Li3AmO4 (I4/mmm) / r2SCAN meta-GGA / mean Bader effective charge Q_B of Li: 0.90 e / mean Bader effective charge Q_B of Am: 2.37 e / mean Bader effective charge Q_B of O: -1.27 e
BaZnAlF7 (P21/c) / r2SCAN meta-GGA / mean Bader effective charge Q_B of Ba: 1.76 e / mean Bader effective charge Q_B of Zn: 1.54 e / mean Bader effective charge Q_B of Al: 2.64 e / mean Bader effective charge Q_B of F: -0.85 e
WO2F2 (Pmc21) / r²SCAN+rVV10 / mean Bader effective charge Q_B of W: 3.26 e / mean Bader effective charge Q_B of O: -1.03 e / mean Bader effective charge Q_B of F: -0.60 e
MoRh4Pt4 (I4/mmm) / r2SCAN meta-GGA / mean Bader effective charge Q_B of Mo: 1.27 e / mean Bader effective charge Q_B of Rh: 0.04 e / mean Bader effective charge Q_B of Pt: -0.36 e
BaSc2O4 (C2/c) / r2SCAN meta-GGA / mean Bader effective charge Q_B of Ba: 1.55 e / mean Bader effective charge Q_B of Sc: 2.05 e / mean Bader effective charge Q_B of O: -1.41 e
Rb3Co(CN)6 (P21/c) / r2SCAN meta-GGA / mean Bader effective charge Q_B of Rb: 0.90 e / mean Bader effective charge Q_B of Co: 1.01 e / mean Bader effective charge Q_B of C: 0.86 e / mean Bader effective charge Q_B of N: -1.48 e
V2Ru3Si2 (R3m) / r2SCAN meta-GGA / mean Bader effective charge Q_B of V: 1.22 e / mean Bader effective charge Q_B of Ru: -0.97 e / mean Bader effective charge Q_B of Si: 0.24 e
Hf2Zn2Al (Cmmm) / r2SCAN meta-GGA / mean Bader effective charge Q_B of Hf: 1.04 e / mean Bader effective charge Q_B of Zn: -0.96 e / mean Bader effective charge Q_B of Al: -0.16 e